crystal, symmetry, case, functional, remark, result
O6Pb2TiZr, #160, Ge-on-Ti substitution (Ge_Ti), DFT-r2SCAN, -, number of unpaired electrons per defect of charge +1 1; number of unpaired electrons per defect of charge 0 0.0
alpha-OSn, #129, interstitial Ru atom (Ru_i), r²SCAN+rVV10, the spin is unsure; a lower state may be missing, "number of unpaired electrons per defect of charge +2 0.0; number of unpaired electrons per defect of charge +1 1; m_loc(Ru), q = +1, PAW-sphere projection 0.60 μB"
ordered Hf0.5Zr0.5O2, #65, "C-on-O substitution (C_O), Wyckoff site 4g with 1 Hf and 2 Zr neighbors at an average distance of 2.10 Å", DFT-r2SCAN, the spin is unsure, "number of unpaired electrons per defect of charge +4 0.0; number of unpaired electrons per defect of charge +3 1; number of unpaired electrons per defect of charge -1 1; number of unpaired electrons per defect of charge -2 0.0; m_loc(C), q = +3, PAW-sphere projection 0.36 μB; m_loc(C), q = -1, PAW-sphere projection 0.33 μB"
rutile O2Sn, -, C-on-Sn substitution (C_Sn), DFT-r2SCAN, the spin is unsure, "number of unpaired electrons per defect of charge +1 1; number of unpaired electrons per defect of charge 0 0.0; m_loc(C), q = +1, PAW-sphere projection 0.00 μB"
zinc-blende CdS, F-43m, N on S's site, DFT-r2SCAN, the spin is unsure, number of unpaired electrons per defect of charge +3 2; number of unpaired electrons per defect of charge +2 1; number of unpaired electrons per defect of charge +1 0.0; number of unpaired electrons per defect of charge 0 1; number of unpaired electrons per defect of charge -1 0.0
cubic O3Sc2, #206, "Al-on-Sc substitution (Al_Sc), site 8a, first coordination shell 6 × O, average site–O distance 2.12 Å", DFT-r2SCAN, -, number of unpaired electrons per defect of charge +1 1; number of unpaired electrons per defect of charge 0 0.0
cubic Y2O3, Ia-3, "Li on Y's site, on the 8a site with 6 O neighbours at a mean 2.28 Å", DFT-r2SCAN, -, number of unpaired electrons per defect of charge +2 0.0; number of unpaired electrons per defect of charge +1 1; number of unpaired electrons per defect of charge 0 0.0; number of unpaired electrons per defect of charge -1 1; number of unpaired electrons per defect of charge -2 0.0
ferroelectric LiO3Ta, #161, interstitial Ti atom (Ti_i), DFT-r2SCAN, the spin is unsure; a lower state may be missing, number of unpaired electrons per defect of charge +2 0.0
ZB InP, -, Na-on-In substitution (Na_In), r²SCAN+rVV10, -, number of unpaired electrons per defect of charge -1 1; number of unpaired electrons per defect of charge -2 0.0
YAG (Al5O12Y3), #230, Cl-on-O substitution (Cl_O), DFT-r2SCAN, -, number of unpaired electrons per defect of charge +1 0.0; number of unpaired electrons per defect of charge 0 1
monoclinic O2Zr, #14, Re-on-Zr substitution (Re_Zr), DFT-r2SCAN, the spin is unsure, "number of unpaired electrons per defect of charge +3 0.0; number of unpaired electrons per defect of charge +2 1; number of unpaired electrons per defect of charge +1 2; number of unpaired electrons per defect of charge 0 3; number of unpaired electrons per defect of charge -1 2; m_loc(Re), q = +2, PAW-sphere projection 0.81 μB"
ζ-Nb2O5, -, "F-on-O substitution (F_O), site 8f (2 × Nb, mean bond length 1.94 Å)", DFT-r2SCAN, -, number of unpaired electrons per defect of charge +1 0.0; number of unpaired electrons per defect of charge 0 1
ordered Ge0.25Si0.75, #115, "As-on-Ge substitution (As_Ge), atomically ordered alloy", DFT-r2SCAN, -, "number of unpaired electrons per defect of charge +1 0.0; number of unpaired electrons per defect of charge 0 1; m_loc(As), q = 0, PAW-sphere projection 0.02 μB"
2H-WS2, P63/mmc, As on W's site, r²SCAN+rVV10, -, "number of unpaired electrons per defect of charge 0 1; number of unpaired electrons per defect of charge -1 0.0; m_loc(As), q = 0, PAW-sphere projection 0.01 μB"
α-quartz GeO2, #152, P-on-O substitution (P_O), DFT-r2SCAN, -, number of unpaired electrons per defect of charge +5 0.0; number of unpaired electrons per defect of charge +4 1; number of unpaired electrons per defect of charge +3 0.0; number of unpaired electrons per defect of charge +1 0.0; number of unpaired electrons per defect of charge 0 1; number of unpaired electrons per defect of charge -1 0.0
alpha-Al2O3, -, interstitial Pd atom (Pd_i), DFT-r2SCAN, the spin is unsure; a lower state may be missing, "number of unpaired electrons per defect of charge +2 2; number of unpaired electrons per defect of charge +1 1; number of unpaired electrons per defect of charge 0 0.0; number of unpaired electrons per defect of charge -2 0.0; m_loc(Pd), q = +2, PAW-sphere projection 1.19 μB; m_loc(Pd), q = +1, PAW-sphere projection 0.68 μB"
ordered Ga0.125Al0.875N, #8, "Cr-on-Al substitution (Cr_Al), alloy with ordered site occupancy, 4b crystallographic site with 4 adjacent nitrogen atoms, 1.89 Å away on average", DFT-r2SCAN, -, number of unpaired electrons per defect of charge +3 0.0; number of unpaired electrons per defect of charge +2 1; number of unpaired electrons per defect of charge +1 2; number of unpaired electrons per defect of charge 0 3; number of unpaired electrons per defect of charge -1 4; number of unpaired electrons per defect of charge -2 5
2H-Se2W, #194, Mn-on-W substitution (Mn_W), r²SCAN+rVV10, -, "number of unpaired electrons per defect of charge 0 1; number of unpaired electrons per defect of charge -1 2; number of unpaired electrons per defect of charge -2 3; m_loc(Mn), q = 0, PAW-sphere projection 2.44 μB; m_loc(Mn), q = -1, PAW-sphere projection 2.52 μB; m_loc(Mn), q = -2, PAW-sphere projection 3.24 μB"
cubic AsB, #216, Hf-on-B substitution (Hf_B), DFT-r2SCAN, the spin is unsure, number of unpaired electrons per defect of charge +1 0.0; number of unpaired electrons per defect of charge 0 1; number of unpaired electrons per defect of charge -1 0.0
4H-CSi, -, "Ir-on-C substitution (Ir_C), site 2a, first coordination shell 4 × Si, average site–Si distance 1.89 Å", DFT-r2SCAN, -, number of unpaired electrons per defect of charge +1 0.0; number of unpaired electrons per defect of charge 0 1; number of unpaired electrons per defect of charge -1 0.0
wurtzite BeO, -, Ti-on-Be substitution (Ti_Be), DFT-r2SCAN, the spin is unsure, "number of unpaired electrons per defect of charge +2 0.0; number of unpaired electrons per defect of charge +1 1; number of unpaired electrons per defect of charge 0 2; number of unpaired electrons per defect of charge -1 3; number of unpaired electrons per defect of charge -4 0.0; m_loc(Ti), q = +1, PAW-sphere projection 0.89 μB"
B-O5Ta2, -, Mg-on-Ta substitution (Mg_Ta), DFT-r2SCAN, -, number of unpaired electrons per defect of charge +1 0.0; number of unpaired electrons per defect of charge 0 1; number of unpaired electrons per defect of charge -1 0.0; number of unpaired electrons per defect of charge -2 1; number of unpaired electrons per defect of charge -3 0.0
tetragonal BaO3Ti, #99, Ru-on-Ba substitution (Ru_Ba), DFT-r2SCAN, the perfect host is probably unstable at 0 K; the spin is unsure, number of unpaired electrons per defect of charge +6 0.0; number of unpaired electrons per defect of charge +4 0.0; number of unpaired electrons per defect of charge +2 4; number of unpaired electrons per defect of charge +1 1; number of unpaired electrons per defect of charge 0 0.0; number of unpaired electrons per defect of charge -1 1
h-BN, P63/mmc, In on B's site, r²SCAN+rVV10, the spin is unsure, "number of unpaired electrons per defect of charge +1 1; number of unpaired electrons per defect of charge 0 0.0; number of unpaired electrons per defect of charge -1 1; number of unpaired electrons per defect of charge -2 0.0; m_loc(In), q = +1, PAW-sphere projection 0.00 μB; m_loc(In), q = -1, PAW-sphere projection 0.34 μB"